Computed values

With DD-RSH-CAM, we obtain for a Sc_Cd center in ordered Mg0.75Cd0.25Te in P-43m (an ordered alloy) (remark: this method missed its lab check on levels) a ZPL for capture of a valence-band hole (initial charge state 0) of 2.43 eV, a reorganisation energy λ for hole capture by a centre of charge 0 of 0.36 eV, an average phonon energy for hole capture in charge state 0 of 24 meV, a Huang–Rhys factor (lower bound) for hole capture in the 0 charge state of 14.7, a classical hole capture barrier (q = 0) of 3.02 eV and a vertical emission energy for radiative hole capture by the 0 state of 2.07 eV. With PBEsol ΔSCF on r2SCAN+rVV10 geometries, we obtain for a C atom (in C8H20N2Si; bonded to 3 H and C; 4.0 Å above the adsorbate-free surface's top heavy atom; one of 2 alike) of reacted SiH2(NEt2)2 (split into C8H21N2Si (on Mo) and H (on Mo)) on bare (110)-oriented molybdenum surface (coverage 0.65 per nm²) (remark: its lab check passed, but had no case like this; other products may be lower) an EB(C 1s) (EF = 0, calibrated to one experimental line) of 284.60 eV. Calculations on Pt_3 on clean NiAl(110) (lowest form found, unreacted with the surface) with RPBE (remark: the same calculation in r2SCAN+rVV10 missed its lab check) yield an average adatom–adatom binding energy per atom of the cluster, isolated-adatom reference (positive = attractive) of 0.10 eV, a ΔE for detaching one adatom to infinite separation on the surface of 0.14 eV, an energy per atom relative to the bulk metal of 0.00 eV and an Eb = (E_slab + n E_atom − E_cluster/slab)/n of 4.83 eV. Calculations on the N_O-Zr_Hf complex in monoclinic HfO2 (charge +2, spin 1/2, on the O site with 3 Hf at a mean 2.08 Å, about C1 symmetry, nucleus: O with 1 N at 1.38 Å, 2 Hf at 2.26 to 2.28 Å and 1 Zr at 2.28 Å, 1.38 Å from the atom with the most spin) with DFT-HSE06 yield a ¹⁷O isotropic hyperfine coupling constant of -13.4 MHz, an electron–nuclear dipolar coupling constant T for ¹⁷O (A∥ = A_iso + 2T) of -22.1 MHz, a ¹⁷O NQCC of -11.6 MHz, a ηQ of 0.49, a Voronoi spin population of the atom of 0.119 electrons and a l = 0 projected spin population in the atom's PAW sphere of 0.002 electrons. With G0W0@r2SCAN + r2SCAN relaxation energies, we obtain for an Au_i center in ZrSiO4 in I41/amd (remark: a lower state may be missing; spin-orbit coupling matters here, and is left out; less sure for a partly filled d or f shell; a charge may not be stable; the carriers may be the host's own; an unsure finite-size correction; the host's gap may be too narrow; not converged with the cell's size; not checked against measurements) a (+4/+3) charge transition level above the VBM of -0.26 eV. With dielectric-dependent r2SCAN hybrid on r2SCAN geometries, we obtain for Mo substituting for Si at an undissociated 60° dislocation in Si in Fd-3m (Burgers vector 1/2⟨110⟩, line along ⟨110⟩, glide plane (111), core structure: glide set, with a 5/7 ring and its core atoms paired along the line, one defect per 15.4 Å of line) (remark: the same calculation in r2SCAN missed its lab check) an Eb to the dislocation (q = 0, Eb > 0 attractive) of 0.91 eV. With RPBE ΔSCF on r2SCAN+rVV10 geometries, we obtain for a C atom (bonded to 3 H and C; one of 6 alike) of intact adsorbed Ti(OiPr)4 on bare TiSi2 (001) substrate (C54 phase) (coverage 0.64 per nm²) (remark: its lab check passed, but had no case like this; the thin slab distorts; the surface is metastable, as it has a lower form; the hole is probably overscreened in this small cell; a charge-transfer final state, so the main line may lie higher) an EB(C 1s) (EF = 0, calibrated to one experimental line) of 285.34 eV. With rev-vdW-DF2, we obtain for CH2CCH2 adsorbed on the Hf/N-terminated HfN(100) surface (remark: this method missed its lab check on binding energies) a ΔG of adsorption at 200 °C and a pressure of 10 Pa, harmonic adsorbate model of -0.71 eV, a ΔG of adsorption at 300 °C and a pressure of 10 Pa, harmonic adsorbate model of -0.45 eV and a ΔG of adsorption at 400 °C and a pressure of 10 Pa, harmonic adsorbate model of -0.19 eV. With r2SCAN molecular dynamics, we obtain for one impact of a neutral 25 eV Ar atom on β-Si3N4(0001) with 6.0 NH2 and 6.0 NH per nm², after adding 5.3 HCl per nm² (incident along the normal, on a line that passes 1.56 Å from Cl 2.5 Å above the top and 0.60 Å from H 0.7 Å above the top, slab at 0 K, depths below the host's highest atom, negative above it) (remark: one trajectory, not a mean) a distance between the projectile and the closest atom at time 39 fs of 2.03 angstrom, a distance between the projectile and the closest atom at time 46 fs of 1.84 angstrom, a distance between the projectile and the closest atom at time 71 fs of 1.97 angstrom, a distance between the projectile and the closest atom at time 72.4 fs of 2.01 angstrom, a distance between the projectile and the closest atom at time 206.8 fs of 2.46 angstrom and a distance between the projectile and the closest atom at time 329 fs of 3.72 angstrom. With HSE06-D3(BJ)//r2SCAN+rVV10 with a ωB97M-V cluster correction, we obtain for the etch step (*O)3Si(OH) + HF(g) + NH3(g) → (*O)2SiF(OH) + *OH + NH3(g) (HF breaking the Si-O back bond, with NH3 as the proton's relay) on SiO2 (amorphous, free surface OH: 1.4 nm⁻²) (at the Si that starts bonded to O at 1.62, O at 1.64, O at 1.64 and O at 1.66 Å, whose 1.66 Å bond breaks, 1.45 nm² cell) (remark: not checked against measurements; one patch of a glass that a learned potential made; one site of one small amorphous model; the surface is metastable, as it has a lower form) a pre-reaction coadsorption energy of the two molecules (negative values indicate binding) of -2.00 eV, an overall reaction energy (isolated reactants to isolated products) of -2.13 eV, an energy of the adsorbed products relative to the separated reactants of -2.81 eV and an energy required to desorb the volatile reaction product of 0.67 eV. Calculations on rupture of the Si-N bond of Si(OH)F2-NHSiH3 (cluster model of silicon nitride) in aqueous solution by the anion HO2⁻ with its O-O bond kept (3 further explicit waters, etchant at 1 mol/L, associative path) with r2SCAN-D4/SMD//B3LYP-D4 (remark: this method missed its lab check) yield a reactant-complex free energy at 25 °C, referenced to the free reactants of -31.0 kJ mol⁻¹, a ΔG_TS1 relative to the sum of the isolated reactants (Si–O bond making, T = 25 °C) of 7.8 kJ mol⁻¹, a ΔG for forming the first intermediate, an adduct, from the separate reactants at 25 °C of -36.2 kJ mol⁻¹, a Gibbs energy ΔG of the 2nd intermediate (addition complex) relative to the infinitely separated reactants at 25 °C of -4.9 kJ mol⁻¹, a ΔG(TS3, H transfer) vs. separated reactants at 25 °C of 0.0 kJ mol⁻¹ and a free energy of adduct intermediate IM3 with respect to the isolated reactants at 25 °C of 3.1 kJ mol⁻¹. With HSE06 on r2SCAN geometries, we obtain for β-Ga2O3 (C2/m) with Ta on 8.33% of the Ga sites (3.2×10²¹ cm⁻³) (periodic array of neutral dopants, site beside 6 O, at the undoped r2SCAN lattice, site symmetry m, no spin-orbit coupling) (remark: not checked against measurements; dopant states pin the Fermi level, so the carrier count is an estimate) an electron Fermi energy (EF − Ec) from the unperturbed host band structure at the same carrier concentration of 1.553 eV and a Fermi-level DOS of the undoped crystal in the rigid-band approximation (RBA) at the same electron density n of 2.6e+21 per eV per cm³. With DFT-r2SCAN, we obtain for a C_i center in MoN in Pnma (another low site, C takes a site of N and pushes that atom out, C next to 1 N, host N displaced off the lattice sites, 0.52 Å from the nearest ideal N site) (remark: not checked against measurements) a relative energy above the r2SCAN lowest-energy site, where C has 6 Mo nearest neighbors and host N atoms are relaxed off their lattice sites, no ZPE of 0.06 eV. With PBEsol ΔSCF on r2SCAN+rVV10 geometries, we obtain for a surface Ru atom (bonded to H and 9 Ru, and to C of the adsorbate; level with the adsorbate-free surface's top heavy atom; one of 2 alike) beside intact adsorbed Hf(MeCp)2Me(OMe) on bare Ru(0001) (coverage 0.63 per nm²) (remark: its lab check passed, but had no case like this; partly dissociated, with a bond stretched by over 18%; at best metastable, as a reacted form is lower) an EB(Ru 3d5/2) (EF = 0, calibrated to one experimental line) of 279.73 eV and a Ru 3d5/2 BE shift from the substrate signal of -0.27 eV. Calculations on the Sn_In-Vac_O complex in cubic In2O3 (on the In site with 6 O neighbours at a mean 2.19 Å, net spin 0 μB at charge +3 and 1 μB at charge +2) with HISS (remark: one charge is never the lowest (negative U); the pair isn't bound at some charges; such values missed their lab check) yield an E(q = +3, Req of q = +2) − E(q = +3, Req of q = +3) of 0.82 eV, a Huang–Rhys S of the final charge state +3 after a vertical transition at the geometry of charge state +2 of 25, an effective mode energy in charge state +3, one-dimensional +3/+2 configuration coordinate of 27 meV and an effective mode energy in charge state +2, one-dimensional +3/+2 configuration coordinate of 23 meV. Calculations on a C atom (bonded to 3 H and N; one of 8 alike) of intact adsorbed Hf(NMe2)4 on hydroxylated monoclinic ZrO2(-111), with 4.5 bridging OH per nm² (coverage 0.75 per nm²) with r2SCAN ΔSCF on r2SCAN+rVV10 geometries (remark: its lab check passed, but had no case like this; a bond of the surface opens) yield a C 1s core ionization energy (relative to the vacuum level of the surface with no adsorbate, calibrated using one experimental peak) of 289.85 eV. With PBEsol on rescaled r2SCAN geometries, we obtain for a free-standing 2.28 nm thick (112) film of Al3Ti in I4/mmm (D022 structure, 10 atomic layers) (remark: functionals differ widely on its moments) a DOS at EF of 0.535 states/(eV atom). Calculations on HfO2:Sc (Pca2₁, 6.25% cation-site substitution, 1.56% of O sites vacant for charge balance) ((001) film at +2% biaxial strain, one quasi-random Hf30Sc2O63 cell, uniform polarization reversal with the polar and spacer layers swapping roles) with DFT-PBEsol (remark: the same calculation in r2SCAN+rVV10 missed its lab check; real films switch at far lower fields) yield a forward-switching intrinsic Ec, from the steepest gradient of the energy–polarization path of 40.0 MV/cm and a theoretical intrinsic coercivity from the steepest slope of the polarization-reversal path, backward of 33.3 MV/cm. With DD-RSH-CAM, we obtain for a Fe_Y center in trigonal YOF (remark: less sure for a partly filled d or f shell; a charge may not be stable; the host's gap may be too wide; this method missed its lab check) a (+1/0) charge transition level above the VBM of 1.83 eV and a (+1/0) charge transition level below the CBM of 6.69 eV. Calculations on an In atom (neighbours O at 2.04, 2.10 and 2.12 Å; nearest metal Ga at 3.12 Å; 1.94 Å from the defect) with the most spin in its sphere at an O vacancy holding one H (charge 0; as H on metal; the missing O was bonded to 2 In and 2 Zn; nearest metals In at 1.9 Å, Zn at 2.2 Å, In at 2.3 Å, Zn at 2.3 Å and In at 3.3 Å) in In-Ga-Zn oxide (amorphous, 4:2:3 metal atomic ratio) with DFT-r2SCAN (remark: a learned potential made the glass; this form is never the stable one in HSE06) yield a site-projected s spin magnetisation (PAW sphere) of 0.112 electrons, a p spin population ρp inside the atom's PAW sphere of 0.083 electrons and an on-site d spin population (PAW sphere) of 0.003 electrons. Calculations on Ru(CH2C(CH)CH2)(CO)3 adsorbed on the Al/Ru-terminated RuAl(110) surface with optB88-vdW//rev-vdW-DF2 (remark: the same calculation in rev-vdW-DF2 missed its lab check; a ligand is bound by another atom than usual) yield a reaction energy to form it from solid ruthenium and gaseous CH4, H2O and H2 of 6.38 eV. Calculations on a Si dangling bond (backed by three Si) near the interface of HfO2 on Si(001) (0.6 Å into the Si from interface 1, the upper (001) face of Si against HfO2, total charge 0, reaction: Si-H → bare Si + H on a nearby anion) with DFT-r2SCAN (remark: one path at one site in one model; the end is hardly a minimum; the same calculation in HSE06 missed its lab check) yield a barrier height for the reverse reaction of 0.02 eV and a reaction energy ΔEr (EFS − EIS) of 0.92 eV. Calculations on a V_O + NH complex near the a-SiO2/a-InGaZnO4 interface (0.3 Å into the amorphous SiO2 from interface 1) with HISS (remark: one site in one model; the passivant doesn't stay bonded at the defect; not checked against measurements) yield a NH binding energy (positive = bound) vs. the free radical, charge state +1 before and after of 5.42 eV. Calculations on tellurium-doped R3m InGaZnO4 with a dopant concentration of 1.4×10²¹ cm⁻³ (11.1% of the indium sites) (crystal with Ga and Zn in separate layers, periodic array of neutral dopants, at the undoped r2SCAN lattice, site symmetry m, no spin-orbit coupling) with TASK on r2SCAN geometries (remark: the same calculation in HSE06 missed its lab check; another form is close in energy, and other methods may prefer it) yield a calculated ΔEg on doping (host-like band edges) of 0.160 eV.